one He atom on free-standing monolayer 1H-MoS2 with a vacancy of one Mo and all its six S neighbours | HSE06-D3(BJ) on r2SCAN+rVV10 geometries (remark: r2SCAN+rVV10 missed its lab check on the few such cases measured) | adsorption energy E$_{ads}$ in the physisorbed state (negative when bound): -0.023 eV
clean InAs(111)B(2×2) slab, reaction GaCH3(g) → GaCH3* (adsorption of a growth species), in-plane supercell area 1.92 nm² | HSE06-D3(BJ)//r2SCAN+rVV10 (remark: not checked against measurements; includes a rearrangement of the surface) | energy change on adsorption ΔE: -2.00 eV
P_ad on ScSi(010) (Sc termination), cell axes with c < a < b, P density 1.7 nm⁻², most stable configuration | r2SCAN+rVV10 on rescaled rev-vdW-DF2 geometries (remark: the same calculation in rev-vdW-DF2 missed its lab check on pure metals) | P adsorbate formation energy relative to PH$_{3}$(g) less 3/2 H$_{2}$(g) (negative means exothermic): -2.01 eV
isolated He atom on free-standing pristine single-layer 1H-MoTe$_{2}$ | RPBE-D3(0) on r2SCAN+rVV10 geometries (remark: r2SCAN+rVV10 missed its lab check on the few such cases measured) | adsorption energy E$_{ads}$ in the physisorbed state (negative when bound): -0.028 eV | relative energy ΔE at the minimum within the pore (free-gas reference): 3.45 eV
Cl_ad on NiAl(100) (Al termination), Cl coverage 1.5 atoms/nm², lowest-energy site | RPBE on rescaled rev-vdW-DF2 geometries (remark: the same calculation in rev-vdW-DF2 missed its lab check on pure metals; the clean slab may be magnetic) | Cl adsorption energy relative to gas-phase HCl − ½ H$_{2}$, negative when exothermic: -1.75 eV
one Ar atom on free-standing monolayer 1H-MoS2 with a hole of one ring (three Mo and three S columns) | RPBE-D3(0) on r2SCAN+rVV10 geometries (remark: r2SCAN+rVV10 missed its lab check on the few such cases measured; the empty sheet may be in a higher spin state) | adsorption energy E$_{ads}$ in the physisorbed state (negative when bound): -0.206 eV
atomic C on the Al-terminated Al3Ti(110) surface, 1.4 C atoms/nm², most stable site | rev-vdW-DF2 (remark: this method missed its lab check on pure metals) | ΔE$_{ads}$(C) vs. CH$_{4}$(g) − 2 H$_{2}$(g) (< 0 exothermic): 2.16 eV
single H$_{2}$S molecule on freestanding single-layer h-BN with a 13-atom pore of the three rings around one B, its 9 edge atoms each terminated by one H | HSE06-D3(BJ) on r2SCAN+rVV10 geometries (remark: r2SCAN+rVV10 missed its lab check on the few such cases measured) | adsorption energy E$_{ads}$ in the physisorbed state (negative when bound): -0.320 eV
one Kr atom on free-standing monolayer h-BN with a 13-atom hole (the three rings about one B) whose 9 rim atoms each carry one H | rev-vdW-DF2 on r2SCAN+rVV10 geometries (remark: r2SCAN+rVV10 missed its lab check on the few such cases measured) | adsorption energy E$_{ads}$ in the physisorbed state (negative when bound): -0.143 eV
atomic Cl on the Rh(111) surface, 1.8 Cl atoms/nm², most stable site | rev-vdW-DF2 (remark: this method missed its lab check on pure metals) | Cl adsorption energy relative to gas-phase HCl − ½ H$_{2}$, negative when exothermic: -1.35 eV
adsorbed P on Si-terminated tetragonal WSi$_{2}$(112), P coverage 1.2 atoms/nm², lowest-energy site | r2SCAN+rVV10 on rescaled rev-vdW-DF2 geometries (remark: the same calculation in rev-vdW-DF2 missed its lab check on pure metals) | P adsorbate formation energy relative to PH$_{3}$(g) less 3/2 H$_{2}$(g) (negative means exothermic): -1.03 eV
one N2 molecule on free-standing monolayer 1H-MoS2 with two S vacancies, one in each face and as close as they can be | rev-vdW-DF2 on r2SCAN+rVV10 geometries (remark: r2SCAN+rVV10 missed its lab check on the few such cases measured; the molecule can also react with the sheet) | adsorption energy E$_{ads}$ in the physisorbed state (negative when bound): -0.137 eV
atomic hydrogen on Mo(100), H coverage 1.3 atoms/nm², lowest-energy site | BEEF-vdW on rescaled rev-vdW-DF2 geometries (remark: the same calculation in rev-vdW-DF2 missed its lab check on pure metals) | E$_{ad}$ of H with μ_H = ½ E(H$_{2}$) (gas-phase molecule, E$_{ad}$ < 0 exothermic): -0.61 eV
clean InN(10-10), reaction GaH(g) → GaH* (adsorption of a growth species), 1.61 nm² cell | HSE06-D3(BJ)//r2SCAN+rVV10 (remark: not checked against measurements) | energy change on adsorption ΔE: -3.00 eV
clean (110) surface of GaAs, reaction InCl(g) → InCl* (adsorption of a growth species), in-plane supercell area 1.35 nm² | RPBE//r2SCAN+rVV10 (remark: not checked against measurements) | energy change on adsorption ΔE: -0.51 eV
atomic Cl on the TiN(100) surface, Cl coverage 1.4 atoms/nm², lowest-energy site | r2SCAN+rVV10 on rescaled rev-vdW-DF2 geometries (remark: the same calculation in rev-vdW-DF2 missed its lab check on pure metals) | Cl adsorption energy relative to gas-phase HCl − ½ H$_{2}$, negative when exothermic: -1.83 eV
pristine AlAs(110), reaction As4(g) → As4* (adsorption of a growth species), A$_{cell}$ = 1.36 nm² | rev-vdW-DF2//r2SCAN+rVV10 (remark: not checked against measurements) | adsorption energy, negative values indicate binding: -0.81 eV
one N2 molecule on free-standing graphene with a 16-atom hole (four rings, fused as in pyrene) whose 10 rim atoms are replaced by O | HSE06-D3(BJ) on r2SCAN+rVV10 geometries (remark: r2SCAN+rVV10 missed its lab check on the few such cases measured) | adsorption energy E$_{ads}$ in the physisorbed state (negative when bound): -0.112 eV
one H$_{2}$ molecule on defect-free suspended single-layer 1H-WS$_{2}$ | HSE06-D3(BJ) on r2SCAN+rVV10 geometries (remark: r2SCAN+rVV10 missed its lab check on the few such cases measured) | adsorption energy E$_{ads}$ in the physisorbed state (negative when bound): -0.065 eV